First-principles data

single Sn-for-Ti substitution 0.2 Å under the mixed Si–Ti termination of Ti5Si3(0001) by r²SCAN+rVV10 on rescaled rev-vdW-DF2 geometries (remark: the same calculation in rev-vdW-DF2 missed its lab check on pure metals; the slab may have a lower magnetic state) → substitution energy (Sn taken from solid α-Sn, Ti returned to solid Ti) 0.18 eV, segregation energy (from the like site 5.1 Å deep, negative if this site is favored) -2.05 eV
single antimony atom in place of Ti in the top plane of the Si/Ti-terminated C54 TiSi2 (131) surface, a < b < c setting by BEEF-vdW on rescaled rev-vdW-DF2 geometries (remark: the same calculation in rev-vdW-DF2 missed its lab check on pure metals; metastable, as the impurity lies lower away from the site) → substitution energy (Sb taken from gaseous SbH3 minus 3/2 H2, Ti returned to solid Ti) -0.03 eV, segregation energy (from the like site 4.6 Å deep, negative if this site is favored) -3.39 eV